Simulation summary

orthorhombic Cu2GaO7Sr2Tb (space group #46)
functional: r²SCAN
single-crystal elastic constant C44: 70.5 GPa
single-crystal elastic constant C55: 51.1 GPa
single-crystal elastic constant C66: 54.6 GPa

monoclinic HfSc3Zr (space group #12)
functional: r²SCAN
single-crystal elastic constant C11: 114 GPa
single-crystal elastic constant C12: 40.5 GPa
single-crystal elastic constant C13: 56.4 GPa
single-crystal elastic constant C22: 142 GPa
single-crystal elastic constant C23: 19.8 GPa
single-crystal elastic constant C33: 125 GPa